{"formula": "Sr₂ScTeO₆", "sg": "R-3, no. 148", "xc": "r2SCAN", "avg. Bader vol. (Sr) [Å^3]": 16.5, "avg. Bader vol. (Sc) [Å^3]": 8.2, "avg. Bader vol. (Te) [Å^3]": 10.7, "avg. Bader vol. (O) [Å^3]": 13.9}
{"formula": "Cu₂Au₃Al₂", "sg": "C2/m, no. 12", "xc": "r2SCAN", "avg. Bader vol. (Cu) [Å^3]": 14.4, "avg. Bader vol. (Au) [Å^3]": 21.1, "avg. Bader vol. (Al) [Å^3]": 7.2}